Relaxed structures from a DFT study of an O vacancy holding one H in amorphous Ga-Sn-Zn oxide (Ga:Sn:Zn = 1:2:4)

They can include metastable forms and reference structures, such as a clean host or a free molecule. Learned potentials proposed many of the starting structures, and made any amorphous part.

A periodic cell (Ga10HO94Sn20Zn40, charge +1), relaxed in r2SCAN:
165
Lattice="12.6092 0 0 0 12.6092 0 0 0 12.6092" pbc="T T T"
O 10.459 5.774 0.012
O 1.711 6.352 0.003
Zn 3.503 9.459 0.203
Zn 7.021 4.095 0.342
O 3.668 11.346 0.321
Sn 8.531 6.775 0.357
O 9.372 10.05 0.446
O 8.249 0.6 0.493
O 12.459 9.543 0.451
Zn 6.445 12.299 0.516
Zn 9.729 11.938 0.668
O 7.112 8.17 0.897
Zn 10.783 3.286 1.069
O 4.621 6.411 1.152
Ga 2.264 12.172 1.164
O 12.249 1.603 1.345
O 12.381 4.418 1.316
Ga 2.827 6.542 1.49
O 2.604 1.305 1.617
Sn 4.465 2.347 1.646
O 3.059 3.915 1.64
Sn 1.25 2.88 1.709
O 6.394 3.025 1.738
O 7.895 5.408 1.747
O 2.547 8.53 1.662
O 5.286 0.53 1.832
Ga 11.346 6.077 1.77
O 6.428 10.701 1.873
O 9.737 7.372 1.962
Zn 7.882 1.769 2.129
O 0.057 7.263 2.248
Zn 10.041 9.321 2.172
Zn 6.017 5.829 2.306
Sn 0.569 9.291 2.304
O 1.395 11.175 2.444
O 9.71 2.473 2.464
O 9.986 11.961 2.629
Ga 6.776 8.877 2.663
Zn 10.997 1.014 2.777
O 10.589 5.201 3.207
O 2.412 5.949 3.196
Zn 3.341 9.328 3.33
O 8.422 9.633 3.291
O 11.532 9.634 3.39
Sn 5.648 11.936 3.394
O 5.059 8.518 3.474
O 7.488 0.442 3.592
O 4.23 2.652 3.628
O 1.35 3.248 3.633
Ga 3.17 4.28 3.631
Sn 8.875 6.193 3.585
O 7.103 7.179 3.646
O 3.865 11.12 3.723
Ga 8.528 11.484 3.763
O 5.029 5.263 3.906
O 12.328 0.419 4.044
Zn 0.914 6.758 3.995
O 1.547 8.862 4.146
Zn 9.974 3.542 4.152
Zn 1.463 12.073 4.21
Zn 11.322 11.338 4.298
O 8.326 4.506 4.558
Zn 0.519 2.004 4.765
Sn 5.114 7.082 4.888
O 6.72 10.902 4.856
O 9.776 7.382 5.019
O 5.178 0.489 5.113
Zn 6.497 4.409 5.053
Zn 9.033 9.145 5.129
O 11.38 2.79 5.2
O 9.604 11.081 5.259
Zn 7.017 1.194 5.493
O 3.038 3.863 5.516
Zn 3.549 11.893 5.476
Sn 4.009 2.126 5.567
O 0.298 11.058 5.625
O 3.212 6.997 5.679
O 0.01 7.113 5.668
Sn 0.471 9.094 5.857
O 5.872 2.857 6.04
O 6.236 6.016 6.205
Zn 2.451 5.369 6.397
O 8.537 1.187 6.541
O 5.296 8.435 6.494
O 7.88 8.908 6.624
O 10.574 4.98 6.713
Sn 10.769 7.004 6.714
Sn 6.307 10.222 6.709
Zn 9.12 11.991 6.904
Sn 11.878 3.417 6.969
O 4.465 11.134 7.041
Zn 12.536 12.394 6.998
O 0.576 1.798 7.086
O 11.453 8.962 7.157
H 2.226 12.34 7.179
O 0.706 4.786 7.336
Zn 3.446 7.857 7.365
O 3.514 1.522 7.472
Sn 6.985 7.295 7.557
O 1.561 9.09 7.58
O 8.886 6.609 7.748
O 10.848 12.282 7.823
Zn 6.159 2.991 7.901
Ga 9.28 4.778 8.04
O 7.508 11.341 7.968
O 1.763 12.124 8.018
O 3.159 5.737 8.211
Zn 4.686 0.105 8.328
Zn 8.919 1.829 8.286
O 10.614 2.981 8.434
O 7.924 3.616 8.371
Zn 2.968 10.417 8.405
O 11.463 6.903 8.684
Sn 1.825 1.55 8.777
O 6.584 8.895 8.815
O 6.182 1.222 8.936
O 6.331 6.069 9.038
O 3.843 8.686 9.028
Sn 12.555 8.668 8.993
Sn 1.327 5.303 9.152
Ga 4.63 5.42 9.305
Zn 8.2 9.826 9.261
O 5.128 3.655 9.458
O 1.964 3.455 9.593
O 1.396 7.242 9.623
O 4.351 11.178 9.671
O 12.566 10.56 9.757
Sn 10.887 11.958 9.76
Zn 7.211 12.272 9.85
O 9.063 0.585 9.865
O 0.043 1.074 9.903
O 9.89 10.222 9.905
O 9.557 4.965 9.95
Zn 7.492 4.793 10.137
Ga 5.37 9.611 10.07
O 3.264 1.169 10.214
Zn 10.976 3.48 10.244
O 12.327 5.01 10.484
Ga 3.056 7.83 10.481
Sn 10.698 6.46 10.62
Sn 5.645 2.144 10.704
O 3.883 6.178 10.792
O 11.821 8.117 10.941
O 6.952 10.488 10.856
Zn 3.885 12.207 11.248
Zn 2.823 2.834 11.287
O 7.413 3.003 11.28
O 9.152 7.678 11.251
O 5.855 0.289 11.398
O 2.072 9.128 11.399
O 4.761 8.632 11.543
Zn 8.866 1.623 11.554
Zn 10.364 9.329 11.594
Zn 0.704 10.618 11.587
O 10.702 2.487 11.838
O 11.058 12.273 11.769
Sn 12.444 1.186 11.939
O 7.052 5.738 11.859
Zn 5.374 6.807 12.046
O 4.495 2.797 12.212
O 1.143 2.857 12.211
Zn 0.628 4.838 12.223
O 1.229 12.358 12.223
Zn 0.698 7.93 12.277
Zn 7.473 9.805 12.551

A periodic cell (Ga10HO94Sn20Zn40, charge +1), relaxed in HSE06:
165
Lattice="12.6092 0 0 0 12.6092 0 0 0 12.6092" pbc="T T T"
O 10.47 5.785 0.013
O 1.713 6.349 0.014
Zn 3.491 9.462 0.19
O 3.647 11.347 0.307
Zn 7.027 4.1 0.353
Sn 8.531 6.768 0.364
O 9.376 10.043 0.435
O 8.257 0.596 0.489
O 12.48 9.543 0.459
Zn 6.441 12.322 0.531
Zn 9.727 11.926 0.661
O 7.119 8.165 0.899
Zn 10.807 3.259 1.064
O 4.613 6.41 1.153
Ga 2.255 12.17 1.161
O 12.258 1.597 1.325
O 12.385 4.407 1.319
Ga 2.824 6.55 1.496
O 2.607 1.3 1.603
O 3.064 3.891 1.636
Sn 4.467 2.337 1.651
Sn 1.26 2.865 1.691
O 6.395 2.995 1.719
O 7.89 5.413 1.743
O 2.543 8.534 1.667
Ga 11.348 6.075 1.765
O 5.275 0.523 1.853
O 6.428 10.702 1.884
O 9.728 7.366 1.957
Zn 7.897 1.76 2.132
O 0.049 7.272 2.24
Zn 10.034 9.313 2.168
Zn 6.015 5.876 2.323
Sn 0.574 9.295 2.306
O 1.407 11.169 2.45
O 9.726 2.469 2.467
O 9.982 11.961 2.621
Ga 6.776 8.882 2.659
Zn 11.011 1.001 2.767
O 10.587 5.221 3.204
O 2.4 5.935 3.19
Zn 3.345 9.327 3.334
O 8.417 9.638 3.291
O 11.535 9.642 3.363
Sn 5.652 11.928 3.401
O 5.063 8.494 3.475
O 7.487 0.428 3.591
O 4.231 2.658 3.626
O 1.351 3.226 3.603
Ga 3.15 4.265 3.617
Sn 8.88 6.203 3.583
O 7.12 7.187 3.638
O 3.894 11.102 3.737
Ga 8.533 11.483 3.755
O 5.032 5.28 3.918
Zn 0.904 6.771 3.984
O 12.314 0.421 4.063
Zn 9.987 3.559 4.141
O 1.533 8.864 4.155
Zn 1.447 12.073 4.221
Zn 11.316 11.326 4.3
O 8.333 4.524 4.548
Zn 0.51 2.016 4.766
Sn 5.106 7.085 4.898
O 6.714 10.909 4.869
O 9.764 7.383 5.032
O 5.178 0.504 5.104
Zn 6.504 4.427 5.058
Zn 9.002 9.143 5.132
O 11.397 2.834 5.215
O 9.594 11.079 5.254
Zn 7.018 1.193 5.488
O 3.015 3.836 5.498
Zn 3.557 11.901 5.475
Sn 4.026 2.135 5.562
O 0.269 11.039 5.637
O 3.223 6.981 5.687
O 12.599 7.129 5.662
Sn 0.466 9.091 5.867
O 5.874 2.869 6.048
O 6.244 6.044 6.2
Zn 2.495 5.34 6.416
O 5.287 8.446 6.487
O 8.523 1.176 6.558
O 7.858 8.911 6.634
O 10.587 4.999 6.744
Sn 10.765 7.013 6.718
Sn 6.293 10.222 6.704
Zn 9.115 11.986 6.902
Sn 11.887 3.436 6.98
O 4.475 11.141 7.044
Zn 12.538 12.39 7.015
O 0.569 1.817 7.105
O 11.459 8.949 7.168
H 2.219 12.364 7.178
O 0.711 4.792 7.35
Zn 3.444 7.864 7.359
O 3.501 1.535 7.452
Sn 6.983 7.298 7.56
O 1.546 9.089 7.581
O 8.879 6.618 7.741
O 10.845 12.278 7.843
Zn 6.18 2.985 7.914
O 7.491 11.324 7.963
O 1.767 12.143 8.016
Ga 9.285 4.799 8.052
O 3.166 5.725 8.227
Zn 4.659 0.125 8.337
Zn 8.95 1.839 8.282
O 10.634 2.99 8.436
O 7.944 3.623 8.377
Zn 2.973 10.429 8.397
O 11.439 6.921 8.696
Sn 1.821 1.565 8.771
O 6.568 8.87 8.819
O 6.168 1.227 8.952
O 6.331 6.057 9.02
O 3.831 8.694 9.022
Sn 12.552 8.655 8.992
Sn 1.335 5.302 9.153
Zn 8.178 9.822 9.245
Ga 4.637 5.414 9.315
O 5.147 3.656 9.481
O 1.97 3.465 9.59
O 1.394 7.235 9.605
O 4.355 11.176 9.67
O 12.535 10.537 9.756
Sn 10.856 11.933 9.762
Zn 7.199 12.271 9.841
O 9.058 0.574 9.86
O 0.074 1.1 9.905
O 9.865 10.216 9.908
O 9.57 4.978 9.954
Zn 7.498 4.797 10.143
Ga 5.365 9.609 10.066
O 3.252 1.163 10.189
Zn 10.997 3.494 10.243
O 12.341 5.024 10.482
Ga 3.055 7.832 10.468
Sn 10.707 6.461 10.63
Sn 5.665 2.148 10.718
O 3.884 6.188 10.784
O 6.944 10.481 10.848
O 11.827 8.107 10.943
Zn 3.897 12.214 11.241
Zn 2.825 2.809 11.28
O 7.419 3.002 11.289
O 9.16 7.66 11.266
O 5.861 0.297 11.402
O 2.07 9.119 11.386
Zn 8.876 1.616 11.548
O 4.754 8.633 11.534
Zn 10.359 9.314 11.581
Zn 0.698 10.612 11.58
O 11.058 12.284 11.743
O 10.715 2.48 11.825
Sn 12.451 1.184 11.92
O 7.056 5.743 11.864
Zn 5.365 6.808 12.049
O 4.495 2.758 12.213
O 1.145 2.853 12.208
Zn 0.63 4.837 12.231
O 1.208 12.353 12.23
Zn 0.707 7.932 12.282
Zn 7.485 9.782 12.531

A periodic cell (Ga10HO94Sn20Zn40, charge +1), relaxed in r2SCAN:
165
Lattice="12.6092 0 0 0 12.6092 0 0 0 12.6092" pbc="T T T"
O 10.415 5.743 0.031
O 1.744 6.322 0.005
Zn 3.566 9.412 0.226
O 3.756 11.308 0.346
Zn 7.108 4.121 0.405
Sn 8.513 6.811 0.374
O 12.444 9.51 0.366
O 8.196 0.512 0.491
O 9.409 10.053 0.462
Zn 9.741 11.94 0.683
Zn 6.302 12.203 0.674
O 7.119 8.258 0.917
Zn 10.778 3.261 0.973
O 4.619 6.443 1.149
Ga 2.309 12.15 1.072
O 12.248 1.565 1.293
O 12.382 4.368 1.299
Ga 2.829 6.574 1.499
O 2.602 1.257 1.609
Sn 4.448 2.334 1.638
Sn 1.261 2.825 1.645
O 6.39 2.928 1.642
O 3.065 3.888 1.617
O 2.556 8.516 1.679
O 7.851 5.454 1.767
Ga 11.314 6.02 1.754
O 5.16 0.499 1.998
O 9.714 7.387 1.974
Zn 7.872 1.695 2.107
O 6.148 10.734 2.113
O 0.021 7.216 2.208
Sn 0.539 9.211 2.221
Zn 9.979 9.331 2.205
Zn 5.998 5.941 2.337
O 1.526 11.015 2.281
O 9.683 2.479 2.358
Ga 6.691 8.966 2.688
O 9.956 12.04 2.658
Zn 11.007 1.055 2.774
O 10.558 5.2 3.214
O 2.357 5.928 3.169
O 8.357 9.726 3.287
O 11.531 9.693 3.295
Zn 3.237 9.453 3.439
O 7.403 0.471 3.647
O 4.282 2.724 3.632
O 1.427 3.1 3.569
Ga 3.136 4.291 3.598
Sn 8.854 6.25 3.584
O 7.051 7.267 3.634
O 4.95 8.641 3.559
Sn 5.419 11.976 3.632
Ga 8.475 11.558 3.77
O 12.499 0.371 3.91
O 5.002 5.34 3.907
Zn 0.846 6.701 3.971
Zn 1.47 11.857 4.008
Zn 9.884 3.523 4.106
O 1.482 8.827 4.098
O 3.432 11.36 4.263
Zn 11.319 11.372 4.267
O 8.286 4.562 4.51
Zn 0.257 2.101 4.649
Sn 5.024 7.143 4.927
Zn 6.493 4.519 5.048
O 9.759 7.447 4.985
O 6.609 10.952 4.955
Zn 8.998 9.196 5.116
O 5.093 0.592 5.242
O 11.001 2.451 5.2
O 9.598 11.112 5.229
H 0.375 3.997 5.347
Zn 7.043 1.202 5.513
O 3.07 3.992 5.505
O 0.381 11.022 5.513
Sn 4.174 2.374 5.595
O 12.578 7.098 5.626
O 3.128 7.021 5.702
Sn 0.476 9.058 5.842
O 6.022 2.95 6.102
O 6.177 6.059 6.209
Zn 3.415 12.108 6.152
Zn 2.257 5.413 6.414
O 5.258 8.459 6.538
O 10.536 5.007 6.568
O 7.866 8.879 6.608
O 8.471 1.119 6.658
Sn 11.946 3.503 6.711
Sn 10.737 7.015 6.688
Sn 6.33 10.21 6.807
Zn 9.183 11.965 6.929
O 0.536 1.728 6.997
Zn 0.048 12.282 6.979
O 11.453 8.964 7.115
O 3.49 1.417 7.228
O 4.621 11.161 7.293
Zn 3.412 7.843 7.396
O 0.641 4.95 7.477
Sn 6.989 7.269 7.568
O 1.547 9.014 7.564
O 8.88 6.569 7.724
O 1.91 12.031 7.762
O 10.936 12.174 7.785
Zn 6.311 2.895 7.983
Ga 9.376 4.739 8.009
O 7.628 11.268 8.021
O 3.21 5.649 8.208
Zn 9.127 1.84 8.269
O 10.737 3.084 8.307
O 8.031 3.581 8.427
Zn 2.896 10.45 8.514
Zn 4.658 0.108 8.582
Sn 1.787 1.37 8.582
O 11.386 6.937 8.682
O 6.625 8.855 8.842
O 6.224 1.176 9.048
O 6.369 6.018 9.045
Sn 12.571 8.603 8.966
O 3.834 8.685 9.034
Sn 1.42 5.231 9.231
Ga 4.677 5.346 9.289
Zn 8.28 9.771 9.293
O 1.931 3.29 9.482
O 5.196 3.583 9.506
O 1.431 7.202 9.644
O 0.033 10.49 9.726
Sn 10.978 11.928 9.738
O 4.313 11.089 9.816
Zn 7.326 12.249 9.826
O 9.164 0.577 9.852
O 0.002 0.919 9.85
O 9.611 4.954 9.94
O 3.251 1.007 10.003
O 9.96 10.202 9.968
Zn 7.575 4.787 10.141
Ga 5.383 9.573 10.08
Zn 11.075 3.468 10.152
O 12.366 5.004 10.521
Ga 3.09 7.793 10.478
Sn 10.701 6.452 10.636
Sn 5.779 2.137 10.823
O 3.89 6.111 10.769
O 6.981 10.493 10.819
O 11.862 8.062 10.933
Zn 2.82 2.668 11.113
O 7.522 3.008 11.35
O 9.181 7.719 11.297
Zn 3.917 12.219 11.292
O 2.134 9.094 11.431
O 5.849 0.275 11.522
O 4.798 8.564 11.541
Zn 0.79 10.577 11.537
Zn 8.922 1.548 11.577
O 10.748 2.462 11.748
Zn 10.534 9.36 11.673
O 11.086 12.225 11.788
Sn 12.454 1.142 11.89
O 7.081 5.736 11.863
Zn 5.365 6.727 12.018
O 1.174 2.797 12.149
O 1.297 12.34 12.137
O 4.409 2.666 12.176
Zn 0.674 4.803 12.235
Zn 0.741 7.88 12.212
Zn 7.618 9.715 12.387

A periodic cell (Ga10HO94Sn20Zn40, charge +1), relaxed in HSE06:
165
Lattice="12.6092 0 0 0 12.6092 0 0 0 12.6092" pbc="T T T"
O 10.427 5.762 0.028
O 1.746 6.314 0.015
Zn 3.558 9.415 0.214
O 3.735 11.311 0.339
Zn 7.108 4.127 0.414
Sn 8.516 6.807 0.38
O 12.462 9.501 0.369
O 8.203 0.515 0.492
O 9.416 10.046 0.451
Zn 9.735 11.929 0.677
Zn 6.305 12.23 0.691
O 7.129 8.255 0.913
Zn 10.798 3.233 0.977
Ga 2.295 12.148 1.069
O 4.617 6.435 1.154
O 12.252 1.558 1.281
O 12.383 4.357 1.299
Ga 2.831 6.574 1.502
O 2.597 1.251 1.601
Sn 4.443 2.327 1.64
Sn 1.262 2.809 1.629
O 6.379 2.909 1.625
O 3.057 3.864 1.61
Ga 11.316 6.02 1.748
O 2.552 8.515 1.681
O 7.852 5.459 1.763
O 5.149 0.5 2.017
O 9.709 7.383 1.971
Zn 7.879 1.695 2.11
O 6.135 10.736 2.13
O 0.017 7.22 2.202
Sn 0.545 9.209 2.219
Zn 9.975 9.326 2.2
O 1.525 11.008 2.28
O 9.695 2.472 2.368
Zn 5.999 5.969 2.358
Ga 6.691 8.969 2.683
O 9.956 12.033 2.652
Zn 11.015 1.038 2.769
O 10.556 5.216 3.206
O 2.356 5.916 3.164
O 8.351 9.733 3.283
O 11.539 9.695 3.27
Zn 3.242 9.451 3.441
O 1.406 3.096 3.544
O 7.407 0.46 3.645
O 4.268 2.73 3.625
Ga 3.095 4.266 3.588
Sn 8.86 6.26 3.58
O 7.075 7.279 3.624
O 4.952 8.619 3.561
Sn 5.42 11.972 3.637
Ga 8.482 11.557 3.762
O 12.492 0.367 3.927
O 5.013 5.358 3.929
Zn 0.844 6.712 3.96
Zn 1.452 11.827 4.01
Zn 9.891 3.54 4.1
O 1.475 8.838 4.103
O 3.442 11.366 4.264
Zn 11.313 11.356 4.264
O 8.291 4.583 4.501
Zn 0.243 2.107 4.649
Sn 5.013 7.146 4.939
O 9.75 7.446 4.996
O 6.592 10.958 4.967
Zn 6.505 4.544 5.066
Zn 8.966 9.191 5.115
O 5.101 0.611 5.222
O 11 2.481 5.217
O 9.588 11.109 5.224
H 0.398 3.983 5.373
Zn 7.048 1.199 5.508
O 3.055 3.966 5.49
O 0.367 11.006 5.522
Sn 4.193 2.386 5.586
O 12.563 7.112 5.614
O 3.135 7.009 5.715
Sn 0.474 9.051 5.847
O 6.022 2.963 6.112
Zn 3.446 12.127 6.145
O 6.185 6.095 6.211
Zn 2.297 5.389 6.436
O 5.238 8.479 6.525
O 10.554 5.022 6.591
O 7.842 8.878 6.612
O 8.457 1.113 6.676
Sn 11.952 3.511 6.718
Sn 10.741 7.02 6.687
Sn 6.315 10.206 6.803
Zn 9.18 11.963 6.926
O 0.523 1.731 7.021
Zn 0.047 12.272 6.996
O 11.463 8.948 7.12
O 3.473 1.417 7.189
O 4.626 11.173 7.298
Zn 3.408 7.875 7.386
O 0.646 4.955 7.478
Sn 6.997 7.271 7.576
O 1.534 9.011 7.56
O 8.883 6.577 7.72
O 1.906 12.042 7.779
O 10.931 12.165 7.799
Zn 6.334 2.896 7.997
Ga 9.39 4.756 8.021
O 7.612 11.256 8.008
O 3.209 5.621 8.234
Zn 9.154 1.851 8.261
O 10.753 3.099 8.312
O 8.051 3.591 8.43
Zn 2.898 10.468 8.521
Zn 4.641 0.124 8.587
Sn 1.777 1.371 8.579
O 11.375 6.948 8.688
O 6.614 8.841 8.837
O 6.369 6.011 9.031
Sn 12.575 8.589 8.963
O 3.825 8.698 9.032
O 6.211 1.182 9.064
Sn 1.414 5.227 9.225
Ga 4.683 5.343 9.303
Zn 8.269 9.777 9.272
O 1.914 3.289 9.481
O 5.215 3.587 9.528
O 1.433 7.193 9.63
O 0.012 10.464 9.726
Sn 10.969 11.923 9.742
O 9.166 0.576 9.847
O 4.322 11.093 9.817
Zn 7.326 12.252 9.807
O 0.006 0.902 9.855
O 9.622 4.971 9.945
O 3.235 1.005 9.983
O 9.945 10.216 9.97
Zn 7.579 4.793 10.146
Ga 5.384 9.576 10.076
Zn 11.086 3.486 10.159
O 12.378 5.018 10.521
Ga 3.093 7.792 10.466
Sn 10.707 6.46 10.643
Sn 5.787 2.14 10.835
O 3.904 6.127 10.768
O 6.982 10.488 10.804
O 11.869 8.053 10.93
Zn 2.812 2.652 11.106
O 9.188 7.71 11.311
Zn 3.942 12.222 11.292
O 7.518 3.006 11.357
O 2.137 9.083 11.42
O 5.857 0.285 11.528
O 4.801 8.573 11.535
Zn 0.787 10.566 11.532
Zn 8.926 1.547 11.569
O 10.759 2.455 11.743
Zn 10.539 9.358 11.657
O 11.081 12.231 11.774
Sn 12.452 1.134 11.881
O 7.09 5.745 11.868
Zn 5.365 6.739 12.029
O 1.166 2.784 12.146
O 1.275 12.333 12.145
O 4.402 2.632 12.175
Zn 0.672 4.8 12.241
Zn 0.752 7.877 12.212
Zn 7.643 9.684 12.353
